According to HSE06, Ta6O (space group No. 12) (P = 3 GPa) has a density of states within about 0.4 eV of the Fermi level of 0.413 states/eV per atom.
At the r²SCAN+D3(BJ) level, C6H12AgN2O8 (space group No. 2) (P = 8 GPa) shows a volume of 7.3 Å³/atom.
According to r2SCAN, copper germanium sulphide (Cu2GeS3) (space group No. 44) ((001)-plane biaxial strain: +0.5%) has a density of states within about 0.2 eV of the Fermi level of 0.065 states/eV per atom.
According to PBEsol+SOC, ThPb (space group No. 166) has a formation energy of -0.25 eV/atom.
At the HSE06+D3 level, C10H8N2 (space group No. 14) (P = 1.5 GPa) shows a computed smallest direct gap of 4.035 eV.
According to SevenNet-l3i5 (machine-learned potential), NaLiHfTeO6 (space group No. 146) has a bulk modulus of 62 GPa.
At the LDA (VWN) level, SrNiGa6 (space group No. 123) shows a density of states within about 0.2 eV of the Fermi level of 0.287 states/eV per atom.
At the r2SCAN level, Ni5LiP (space group No. 123) (ε_[110] = +1.5%, uniaxial) shows a density of states within about 0.2 eV of the Fermi level of 0.835 states/eV per atom, a spin polarisation near the Fermi level of -58.72 %, a largest spin moment on one atom of 0.511 μB, an energy relative to the unstrained cell of 1.492 meV/atom and a uniaxial stress, positive in tension of 2.831 GPa.